(0001)-oriented AlPdMg2 surface in P63/mmc, 4.3 Å film; DFT-r2SCAN (remark: doubtful); WF 2.60 eV
YSc2Te4 in C2/m, (001) surface, 12.8 Å film; r2SCAN+SOC; WF 4.70 eV
(11-20)-oriented ZnV4C2S surface in P-6m2, 6.0 Å film; DFT-r2SCAN; WF 4.08 eV
(100)-oriented Ni3Ge surface in Pmmn, 8.1 Å film; DFT-r2SCAN; WF 4.97 eV
(100)-oriented Sc3SiN surface in P4/mbm, 6.0 Å film; BEEF-vdW; WF 2.95 eV
(100)-oriented InCuHf2 surface in I4/mmm, 11.0 Å film; DFT-PBEsol; WF 4.11 eV
W5Mo3 in R32, (10-10) surface, 4.1 Å film; HISS; WF 4.39 eV
NiCu, (001) film, about 12 Å thick, with Ag for the outermost Cu; DFT-PBEsol; WF 4.92 eV
(001)-oriented CoRu5Sc6 surface in Immm, 6.7 Å film; DFT-HSE06; WF 4.28 eV
Ru6Mo, (001) surface slab, about 12 Å thick ({210} on the underlying cubic axes), with Ni for the outermost Ru; DFT (LDA); WF 4.86 eV
(110)-oriented MoZrN surface in P4/nmm, 9.0 Å film; DFT-r2SCAN; WF 3.64 eV
CaCu2As2 in P-3m1, (11-20) surface, 8.0 Å film; DFT-r2SCAN; WF 4.25 eV